First-principles data

Q: What does DFT-PBEsol give for a substitutional Rb impurity at the K site in KNi$_2$Se$_2$ [#139] (substituted fraction x = 1/5)?
A: The lattice constant a is 3.876 Å, the mean distance from the doped site to its 20 nearest neighbours is 3.621 Å and the change in volume per atom is 1.524 %.

Q: What does DFT-r2SCAN give for a (11$\bar{2}$0)-oriented LuAuGe surface [#186] (thickness t = 6.7 Å)?
A: The work function is 4.40 eV.

Q: What does MACE-MPA-0 (machine-learned potential) give for a (11$\bar{2}$0)-oriented NiHgAl$_4$ surface [#166] (thickness t = 4.1 Å)?
A: The surface energy is 0.95 J/m².

Task: estimate the PBE+D3(BJ) result for a 2D sheet of SnCuO$_2$ [#99] (4L).
Answer: mean distance to the nearest neighbour 2.031 Å, height between the outermost atoms 13.98 Å and mean spacing of the layers 4.152 Å

Q: What does CHGNet 0.3.0+D3(BJ) (machine-learned potential) give for a 2D sheet of ordered W$_{0.5}$Mo$_{0.5}$Se$_2$ [#59] (1-layer-thick film)?
A: The cleavage energy is 0.52 J/m².

Q: What does PBE+D3 give for a (100)-oriented In$_2$GaAs$_3$ surface [#44] (thickness t = 8.4 Å) (remark: doubtful: it includes the strain energy of another functional's geometry)?
A: The surface energy is 0.63 J/m².

Q: What does PBE+D3(BJ) give for ordered Hf$_{0.4}$Zr$_{0.2}$Ti$_{0.4}$S$_2$ [#5] (remark: doubtful: the gap is so narrow that the bands may be inverted)?
A: The mean electron mass is 0.57 electron masses.

Q: What does HSE06@PBE give for a 2D sheet of ordered W$_{0.5}$Mo$_{0.5}$O$_2$ [#8] (2L)?
A: The electron affinity is 4.98 eV.